Computed values

[PET-OMat-S (machine-learned potential)] GaAl3N3P in #38: atomic volume = 13.0 A^3/atom
[TM] sphalerite zinc monoselenide, +2% biaxial strain in the (110) plane: computed direct band gap = 1.353 eV [experiment: unstrained ZnSe (F-43m): band gap = 2.82 eV]
[mBJ] Cs2SrZn2Se3S in #8: computed bandgap energy = 3.23 eV
[SevenNet-0 (machine-learned potential)] MgAsO3 in R-3: atomic volume = 11.0 A^3/atom
[DFT-HSE06] ZrZnNi4 in #216, at 2.5 GPa: atomic volume = 12.5 A^3/atom
[DFT-PBEsol] MoRuHg in #107, on the lattice of MoRuAu (remark: without LO-TO splitting): top zone-centre optical mode = 242 1/cm
[DFT-PBEsol] V5Pb in #65: E_f = 0.15 eV/atom
[r2SCAN+D4] BiInSb2Se6 in #160 (remark: doubtful: it includes the strain energy of another functional's geometry): E_f = -0.41 eV/atom
[DFT-PBEsol] RhPSe in #198: computed bandgap energy = 1.17 eV
[DFT-HSE06] ZrCuGe in #129 (remark: doubtful: it includes the strain energy of another functional's geometry): E_f = -0.68 eV/atom
[LDA (VWN)] CaGaGeH in #156, on the lattice of CaAlGeH: computed direct band gap = 0.483 eV
[DFT-PBEsol] ZnSm2Y in #99, on the lattice of MgSm2Y: nearest-neighbor distance averaged over all atoms = 3.258 Å, ⟨dNN⟩ (Zn site, 12-fold coordination) = 3.326 Å
[DFT-PBEsol] Ge3HfO8 in #12: GH = 120.2 GPa, polycrystalline Young's modulus (Hill) = 306.7 GPa, Poisson's ratio from the Hill-averaged bulk and shear moduli = 0.276, longitudinal wave velocity of the polycrystalline aggregate = 7.367 km/s, polycrystalline shear wave velocity = 4.100 km/s
[DFT (LDA)] LaTi2Zn in P4/mmm (remark: doubtful): density of states N(E) averaged over approximately EF ± 0.2 eV = 0.980 states/eV per atom
[DFT (LDA)] CoGe2 in I4/mcm: atomic volume = 13.2 A^3/atom
[DFT-r2SCAN] FePt2Ni in #123, -2.25% uniaxial strain along [001]: atomic volume = 13.4 A^3/atom
[DFT-PBEsol] MgZn2N2 in #164, +2% biaxial strain in the (0001) plane: total energy per atom referenced to zero strain = 6.716 meV per atom, average in-plane normal stress (+ tensile, − compressive) = 5.456 GPa
[GW (G0W0@r2SCAN)] Ag2GeTe2Se in #36, on the lattice of Ag2GeTe2S: computed bandgap energy = 0.77 eV
[PET-OMAD-S (machine-learned potential)] LaPd2Au in #166: c44 = 4.11 GPa, Poisson's ratio from the Hill-averaged bulk and shear moduli = 0.412, longitudinal wave velocity of the polycrystalline aggregate = 2.888 km/s, polycrystalline shear wave velocity = 1.114 km/s, elastic Debye temperature θD = 135.8 K
[DFT-r2SCAN] BaNi2P2 in #139, at 4.5 GPa: lowest zone-center optical phonon frequency (negative if imaginary) = 109.7 1/cm
[PET-MAD-S 1.6 (machine-learned potential)] TiRh5 in Cmmm, +2% uniaxial strain along [001], other dimensions held (remark: without LO-TO splitting): top zone-centre optical mode = 239 1/cm
[LDA+SOC] AlInGa2As3Sb in #38, +4.5% biaxial strain in the (001) plane, other dimensions held: computed bandgap energy = 0.00 eV
[PBE0] CsCuCdS2 in #67: computed bandgap energy = 3.87 eV
[DFT-PBEsol] WTi3Si3Ge in #6: lattice parameter a = 4.872 Å, lattice constant b = 2.972 Å, cell parameter along the c axis = 8.160 Å, calculated density = 6.806 g/cm3, nearest-neighbor distance averaged over all atoms = 2.612 Å, lattice parameter β (conventional cell) = 90.15 °